Simulation summary

formula, case, method, remark, result
CsCl-type ScAl(110) under a thin melt-quenched TiN layer, "layer of 44 atoms per nm², mean of 2 samples, 128 Å² surface cell", r2SCAN meta-GGA, a learned potential made the layer; the bare face reconstructs in this cell, mean Al-N bond length between added atoms and the substrate 1.98 Å; mean Al-Ti bond length between added atoms and the substrate 2.88 Å; mean Sc-N bond length between added atoms and the substrate 2.22 Å; mean Sc-Ti bond length between added atoms and the substrate 3.08 Å
Al-terminated θ-CuAl2(100) under a thin melt-quenched TiN layer, "layer of 43 atoms per nm², mean of 2 samples, cut with its top layer 1.09 Å above the next (Al) layer, 115 Å² surface cell", r2SCAN meta-GGA, a learned potential made the layer; the bare face reconstructs in this cell, mean Al-N bond length between added atoms and the substrate 1.97 Å; mean Al-Ti bond length between added atoms and the substrate 2.90 Å; mean Cu-Ti bond length between added atoms and the substrate 3.24 Å